Calculations on Sr$_{2}$BiAuO$_{6}$ [C2/m] with r2SCAN meta-GGA yield an electron effective mass of 1.90 m_e.
Calculations on orthorhombic YMnO$_{3}$ [Pnma] with r²SCAN+U yield an electron effective mass of 1.50 m_e.
Calculations on MnSb$_{2}$O$_{4}$ [P4$_{2}$/mbc] with r²SCAN+U yield an electron effective mass of 1.20 m_e.
With r2SCAN meta-GGA, we obtain for Cs$_{2}$EuF$_{6}$ [P-3m1] an electron effective mass of 37.00 m_e.
Calculations on CaSF [I4/mmm] with r2SCAN meta-GGA yield an electron effective mass of 1.30 m_e.
With r2SCAN meta-GGA, we obtain for FrNH2 [P21/m] an electron effective mass of 0.33 m_e.
With r2SCAN meta-GGA, we obtain for CsAgGeF6 [P312] an electron effective mass of 0.65 m_e.
With r²SCAN+rVV10, we obtain for RaHfS$_{3}$ [Pm-3m] an electron effective mass of 0.29 m_e.